compound	space group	functional	computed band gap [eV]
KBS2O8	P4/ncc	r2SCAN meta-GGA	7.30